Simulation summary

[ωB97M-V//ωB97X-D3(BJ)] gaseous HCOCl, name: formyl chloride (remark: not checked against measurements): electron affinity (adiabatic, anion in loosely held pieces) = 0.66 eV
[ωB97M-V//ωB97X-D3(BJ)] gaseous MoO2Cl(OMe2), name: chloro(dimethyl ether)dioxomolybdenum (remark: not checked against measurements; a ground state's spin is unsure): electron affinity (adiabatic, anion in loosely held pieces) = 1.61 eV
[r²SCAN-D4//ωB97X-D3(BJ)] gaseous Ge2H6, name: digermane (remark: not checked against measurements; the ion is at best metastable): electron affinity (adiabatic) = -0.09 eV, anion VDE = 1.24 eV
[CCSD(T)//ωB97X-D3(BJ)] gaseous Ti(SH)4, name: tetrakis(sulfanyl)titanium (remark: not checked against measurements; a large triples correction): electron affinity (adiabatic) = 2.32 eV, anion VDE = 2.70 eV